With PET-OMAD-S (machine-learned potential), we obtain for hexagonal diamond Si (space group P63/mmc) (-1% biaxial strain in the (10-10) plane) a lowest optical phonon at the zone centre (negative if imaginary) of 76.27 cm⁻¹. With revTPSS, we obtain for rhombohedral Fe2S3 (iron(III) sulfide) (space group R-3c) (+1.6% biaxial strain in the (0001) plane) (remark: doubtful) a density of states within about 0.2 eV of the Fermi level of 0.251 states/eV per atom. With SevenNet-0 (machine-learned potential), we obtain for cubic KPb2 (space group Fd-3m) a lowest optical phonon at the zone centre (negative if imaginary) of -27.13 cm⁻¹. With rev-vdW-DF2, we obtain for orthorhombic AlBN2 (space group Pmma) (at 1.5 GPa) (remark: doubtful) a hole mass (harmonic mean over directions) of 1.986 m_e. With GGA-PBEsol, we obtain for monoclinic Sc2In2BN5 (space group Cm) a density of 5.540 g/cm³, a mean distance to the nearest neighbour of 1.925 Å, a lattice constant a of 12.06 Å, a lattice constant b of 3.100 Å, a lattice constant c of 8.556 Å and a β of the conventional cell of 131.3 °. Calculations on YScGaN3 (space group Imm2) with MACE-MPA-0 (machine-learned potential) yield an energy of formation of -1.13 eV per atom. Calculations on a sheet of SnPtS2Se2 (-1.2% biaxial strain in its plane) with RPBE (remark: doubtful) yield an ionization potential of 5.71 eV. With GGA-PBEsol, we obtain for InAl3P4 (space group P3m1) (+3% biaxial strain in the (11-20) plane) a mean electron mass of 0.38 electron masses. Calculations on CaAl2ZrO6 (space group I-42m) with GGA-PBE yield a hole mass (harmonic mean over directions) of 1.045 m_e. Calculations on monoclinic Ga3AlSb2As2 (space group Cm) with GGA-PBE yield a density of 4.842 g/cm³, a mean distance to the nearest neighbour of 2.543 Å, a lattice constant a of 14.06 Å, a lattice constant b of 4.245 Å, a lattice constant c of 7.345 Å and a β of the conventional cell of 100.1 °. With PBE0@PBE, we obtain for an ultrathin sheet of PbZnTe2 (+1% biaxial strain in its plane) a calculated band gap of 2.15 eV. Calculations on an ultrathin sheet of Pt2ZrTiS8 with rVV10 yield a hole mass (harmonic mean over directions) of 0.601 m_e.